Computed values

Al2O3 [R-3c, No. 167], α-Al2O3 structure type, uniaxial deformation normal to the (0001) plane, no Poisson relaxation by r2SCAN (remark: past the first instability in r2SCAN) → stiffness of the softest long-wavelength acoustic wave (at 15% tensile strain) -33.7 GPa, stiffness of the softest long-wavelength acoustic wave (at 18% tensile strain) -143.6 GPa
WSi2 [I4/mmm, No. 139], C11b structure, (110)[1-11] shear at a constant hydrostatic pressure of 4 GPa, other stress components relaxed, stress and strain relative to the hydrostatic state by r2SCAN → stiffness of the softest long-wavelength acoustic wave (at 21% shear strain) 39.6 GPa
Rh [Fm-3m, No. 225], under [100] uniaxial compressive stress by r2SCAN (remark: past the first instability in r2SCAN) → stiffness of the softest long-wavelength acoustic wave (at 12% compressive strain) -3.8 GPa
W [Im-3m, No. 229], tensile axis ∥ [210], all other σij = 0 by r2SCAN → stiffness of the softest long-wavelength acoustic wave (at 12.5% tensile strain) 17.1 GPa
Al [Fm-3m, No. 225], shear plane (110), shear direction [001], remaining stresses zero by r2SCAN (remark: past the first instability in r2SCAN) → stiffness of the softest long-wavelength acoustic wave (at 21% shear strain) 6.2 GPa, stiffness of the softest long-wavelength acoustic wave (at 24.5% shear strain) 0.1 GPa, stiffness of the softest long-wavelength acoustic wave (at 28% shear strain) -6.4 GPa
Cu [Fm-3m, No. 225], shear plane (110), shear direction [001], remaining stresses zero by r2SCAN → stiffness of the softest long-wavelength acoustic wave (at 14% shear strain) 5.5 GPa, stiffness of the softest long-wavelength acoustic wave (at 17.5% shear strain) -1.3 GPa
MoSi2 [I4/mmm, No. 139], C11b phase, under uniaxial tensile stress along [111] by r2SCAN → stiffness of the softest long-wavelength acoustic wave (at 10% tensile strain) 102.0 GPa
Ir [Fm-3m, No. 225], tensile axis ∥ [210], all other σij = 0 by r2SCAN → stiffness of the softest long-wavelength acoustic wave (at 5% tensile strain) 141.5 GPa, stiffness of the softest long-wavelength acoustic wave (at 7.5% tensile strain) 89.7 GPa
Ta [Im-3m], in tension along [111], other stresses relaxed by r2SCAN (remark: the structure may change to another form before the highest stress; past the first instability in r2SCAN) → stiffness of the softest long-wavelength acoustic wave (at 22.5% tensile strain) 14.9 GPa, stiffness of the softest long-wavelength acoustic wave (at 25% tensile strain) 9.5 GPa, stiffness of the softest long-wavelength acoustic wave (at 27.5% tensile strain) 3.4 GPa, stiffness of the softest long-wavelength acoustic wave (at 32.5% tensile strain) -10.3 GPa
C [Fd-3m, No. 227], shear plane (111), shear direction [11-2], constant isotropic confining pressure 4 GPa, all other stresses relaxed, stress and strain zeroed after pressurization by r2SCAN → stiffness of the softest long-wavelength acoustic wave (at 28% shear strain) 105.2 GPa
TaN [P-6m2, No. 187], WC-type phase, hydrostatically compressed to 4 GPa, then stretched along [0001], other stresses kept at their preload values, stress and strain measured from the preloaded state by r2SCAN (remark: past the first instability in r2SCAN) → stiffness of the softest long-wavelength acoustic wave (at 17.5% tensile strain) 47.5 GPa, stiffness of the softest long-wavelength acoustic wave (at 27.5% tensile strain) -43.4 GPa
LiNbO3 [R3c, No. 161], structure type LiNbO3, shear plane (0001), shear direction [2-1-10], other σij = 0 by r2SCAN → stiffness of the softest long-wavelength acoustic wave (at 14% shear strain) 3.0 GPa